First-principles data

PET-MAD-S 1.6 (machine-learned potential) run on Al2Sc3N5 (space group C2/m, No. 12), -1.5% (100) biaxial strain finished: E(ε) − E(0) = 7.300 meV/atom, direction-averaged in-plane stress σip (positive for tension) = -7.913 GPa
Stillinger-Weber (force field) run on HgZn4Se4Te (space group Imm2), +1.2% biaxial strain in the (001) plane finished: E(ε) − E(0) = 2.259 meV/atom, direction-averaged in-plane stress σip (positive for tension) = 1.180 GPa
PBE run on AlBAs2 (space group R3m, No. 160), uniaxially strained by +3.6% along [1-100] finished: E(ε) − E(0) = 9.888 meV/atom, uniaxial stress (tension positive) = 4.593 GPa
PET-MAD-S 1.6 (machine-learned potential) run on Sn2Ge3Si7 (space group Cm, No. 8), uniaxially strained by +3% along [001] finished: E(ε) − E(0) = 9.042 meV/atom, uniaxial stress (tension positive) = 4.109 GPa
rVV10 run on WMo3Te8 (space group P-6m2), -1% uniaxial strain along [11-20] finished: E(ε) − E(0) = 0.899 meV/atom, uniaxial stress (tension positive) = -1.105 GPa
PET-MAD-S 1.6 (machine-learned potential) run on Ge3SSeTe (space group Cm, No. 8), under +4.5% shear between [010] and [001] finished: E(ε) − E(0) = 6.366 meV/atom, shearing stress (τ) = 1.802 GPa
MEAM (force field) run on Ni2FeMn (space group Pmmm, No. 47), -1% (001) biaxial strain finished: E(ε) − E(0) = 2.195 meV/atom, direction-averaged in-plane stress σip (positive for tension) = -3.063 GPa
LDA run on Ge2SSe, nanosheet, biaxial strain ε∥ = +4% finished: E(ε) − E(0) = 24.41 meV/atom, mean in-plane 2D stress (positive = tensile) = 2.280 N/m
PBE+D3(BJ) run on Sb2SeTe2 (space group R3m, No. 160), uniaxially strained by -1% along [11-20] finished: E(ε) − E(0) = 0.532 meV/atom, uniaxial stress (tension positive) = -0.573 GPa
PBE+D3(BJ) run on ZrPCl (space group P3m1, No. 156), +1.6% (0001) biaxial strain finished: E(ε) − E(0) = 4.178 meV/atom, direction-averaged in-plane stress σip (positive for tension) = 1.867 GPa
r2SCAN run on ZnCdMgO3 (space group P3m1, No. 156), (0001) plane strained biaxially by +1%, remaining dimensions unchanged finished: E(ε) − E(0) = 2.085 meV/atom, direction-averaged in-plane stress σip (positive for tension) = 2.475 GPa
PET-OMAD-S (machine-learned potential) run on Bi2Pd2ZrSr (space group R3m, No. 160), uniaxially strained by +1% along [1-100] finished: E(ε) − E(0) = 0.714 meV/atom, uniaxial stress (tension positive) = 0.909 GPa
PET-OMAD-S (machine-learned potential) run on MgNaAs (space group P4/nmm, No. 129), -2.25% (001) biaxial strain finished: E(ε) − E(0) = 5.695 meV/atom, direction-averaged in-plane stress σip (positive for tension) = -1.845 GPa
PET-OMAD-S (machine-learned potential) run on willemite-II Si3N4 (space group I-43d), +3% uniaxial strain along [001] finished: E(ε) − E(0) = 5.947 meV/atom, uniaxial stress (tension positive) = 6.770 GPa
WC run on Y2O3 (yttrium sesquioxide) (space group R-3c, No. 167), -2.4% (11-20) biaxial strain finished: E(ε) − E(0) = 11.86 meV/atom, direction-averaged in-plane stress σip (positive for tension) = -5.614 GPa
rev-vdW-DF2 run on Ge2SbGaTe5 (space group P3m1, No. 156), +1% (0001) biaxial strain finished: E(ε) − E(0) = 0.916 meV/atom, direction-averaged in-plane stress σip (positive for tension) = 0.681 GPa
PBE+D3(BJ) run on Mo2WTaSe8 (space group Pmm2, No. 25), under +1.12% shear between [100] and [001] finished: E(ε) − E(0) = 0.556 meV/atom, shearing stress (τ) = 0.781 GPa
PBEsol run on TiGe2O6 (space group C2, No. 5), uniaxially strained by +3% along [001] finished: E(ε) − E(0) = 1.821 meV/atom, uniaxial stress (tension positive) = 1.533 GPa
PET-OMAD-S (machine-learned potential) run on SnGe10Si (space group Pm, No. 6), under +2.25% shear between [001] and [010] finished: E(ε) − E(0) = 1.210 meV/atom, shearing stress (τ) = 0.724 GPa
PBEsol run on monoclinic copper germanium sulphide, (001) plane strained biaxially by +2%, remaining dimensions unchanged finished: E(ε) − E(0) = 8.294 meV/atom, direction-averaged in-plane stress σip (positive for tension) = 3.745 GPa
EAM (force field) run on FePtNi (space group P3m1), -1% biaxial strain in the (0001) plane finished: E(ε) − E(0) = 2.575 meV/atom, direction-averaged in-plane stress σip (positive for tension) = -3.471 GPa
PBEsol run on Ca3CTe (space group Pm-3m, No. 221), uniaxially strained by -1.5% along [001] finished: E(ε) − E(0) = 1.628 meV/atom, uniaxial stress (tension positive) = -1.539 GPa
PBEsol run on ZnMgO2 (space group Pmmn, No. 59), +1% (010) biaxial strain finished: E(ε) − E(0) = 1.489 meV/atom, direction-averaged in-plane stress σip (positive for tension) = 2.655 GPa
PET-OMAD-S (machine-learned potential) run on BiPd (space group Cmc21), +1% biaxial strain in the (001) plane, other dimensions held finished: E(ε) − E(0) = 2.643 meV/atom, direction-averaged in-plane stress σip (positive for tension) = 1.984 GPa